DFT results

| Crystal | Symmetry | Case | Theory | Seebeck coefficient at 900 K and a carrier concentration of 1e+18 cm⁻³ [μV/K] | Seebeck coefficient at 900 K and a carrier concentration of 1e+19 cm⁻³ [μV/K] | Seebeck coefficient at 900 K and a carrier concentration of 1e+20 cm⁻³ [μV/K] | Seebeck coefficient at 900 K and a carrier concentration of 1e+21 cm⁻³ [μV/K] |
|---|---|---|---|---|---|---|---|
| rhombohedral CaBi2ZrO6 | R3 | electrons | HSE06 with spin–orbit coupling | -708 | -510 | -313 | -128 |
| orthorhombic CaC2O4 | Pmna | electrons | r²SCAN with spin–orbit coupling | -791 | -592 | -394 | -189 |
| orthorhombic BaB2Se6 | Cmce | holes | HSE06 with spin–orbit coupling | 656 | 459 | 269 | 114 |
| palmierite-type Sr3V2O8 | - | electrons | HSE06 with spin–orbit coupling | -794 | -595 | -397 | -201 |